Task: estimate the r²SCAN result for RhSi (rhodium silicide) (P2_13, #198) (B20 structure, tension along [110], transverse stresses relaxed).
Answer: length of the most stretched Rh–Rh bond at 0% tensile strain 2.891 angstrom, length of the most stretched Rh–Rh bond at 1% tensile strain 2.914 angstrom, length of the most stretched Rh–Rh bond at 2.5% tensile strain 2.951 angstrom, length of the most stretched Rh–Rh bond at 5% tensile strain 3.017 angstrom, length of the most stretched Rh–Rh bond at 7.5% tensile strain 3.088 angstrom and length of the most stretched Rh–Rh bond at 10% tensile strain 3.166 angstrom